Simulation summary

compound & space group & case & functional & remark & ¹⁷⁷Hf principal hyperfine coupling constant (smallest in magnitude) [MHz] & ¹⁷⁷Hf A-tensor eigenvalue of intermediate magnitude [MHz] & ¹⁷⁷Hf principal hyperfine coupling constant (largest in magnitude) [MHz] \\
\hline
hafnon (HfSiO$_4$) & - & Ti atom occupying a Hf lattice site paired with the Si vacancy, charge -3, spin 1/2, about Cs symmetry, nucleus: Hf with 8 O at 1.97 to 2.40 Å, 2.12 Å from the atom with the most spin & DFT-HSE06 & the isotropic part lacks core polarization & -0.81 & -1.65 & 3.14 \\
HfO$_2$ & Pca2$_1$ & C atom occupying an O lattice site paired with the O vacancy, charge +1, spin 1/2, on the O site with 4 Hf at a mean 2.18 Å and the O site with 4 Hf at a mean 2.18 Å, about C1 symmetry, nucleus: Hf with 6 O at 2.06 to 2.25 Å and 1 C at 2.32 Å, 2.32 Å from the atom with the most spin & DFT-HSE06 & this charge is never the stable one; the electron may be partly the host's own; the isotropic part lacks core polarization & 58.0 & 58.7 & 77.7 \\